V6SnPb [Pm-3], on the lattice of V6AlSn
functional: HISS
remark: doubtful: the cells may be in different spin or electronic states, so their differences needn't come from the stated change
density of states within about 0.2 eV of the Fermi level: 0.598 states/eV per atom

tetragonal CuLi₈ [I4/mmm], +2% (100) biaxial strain
functional: DFT-r2SCAN
density of states within about 0.2 eV of the Fermi level: 0.434 states/eV per atom

IrAgCuAl5 [P3m1]
functional: DFT-PBEsol
density of states within about 0.2 eV of the Fermi level: 0.336 states/eV per atom

tetragonal SnAg₃Pt₄ [I4/mmm], (110) in-plane biaxial strain of +2.4%, no out-of-plane cell relaxation
functional: SG4
remark: doubtful: the k-mesh, or the interpolation on it, may be too coarse
density of states within about 0.2 eV of the Fermi level: 0.369 states/eV per atom